Compound & Space group & System & Functional & Remark & Result \\
\hline
Ru1 Sn4 Zn1 & I4/mcm & substitutional copper on the ruthenium site, on 1 of 4 sublattice sites & r2SCAN & doubtful & ΔE$_{sub}$ 2.40 eV \\
iridium dioxide & P4$_{2}$/mnm & (1 0 1) facet, 5.2 Å thick layer & r2SCAN+D3(BJ) & - & N(E) within ~0.2 eV of E$_{F}$ 0.541 states/eV per atom \\
Cd5 S2 Se3 Te1 Zn1 & Pm & - & HSE06 & doubtful: it includes the strain energy of another functional's geometry & mixing energy relative to ZnCd$_{5}$Se$_{3}$Te$_{3}$ and ZnCd$_{5}$Se$_{3}$S$_{3}$ in the Pm structure 12.27 meV per atom \\
GdVO3 & Pnma & - & HSE06 & not the ground state & net magnetic moment μ 1.80 Bohr magnetons per atom \\
M-type gadolinium orthotantalate & - & substitutional nitrogen on the oxygen site (3-fold site), on 1 of 16 sublattice sites & vdW-DF2 & - & net magnetic moment of the simulation cell (spin only) 29 μB; largest local magnetic moment (spin contribution) 6.761 μB \\
iron(II) pyrophosphate & - & (010)-oriented film, thickness ≈ 12 Å & PBEsol & - & valence band maximum below the vacuum level 4.78 eV \\
TaW3Mo4 & Immm & (100) surface, 7.9 Å film & HSE06 & - & workfunction 4.12 eV \\
rock-salt strontium sulphide & Fm-3m & (1 1 0) facet, 10.6 Å thick layer & HSE06 & - & mean nearest-neighbour (NN) spacing 2.931 Å; vertical distance between the film's topmost and bottommost nuclei 8.444 Å; shortest interatomic contact 2.886 Å \\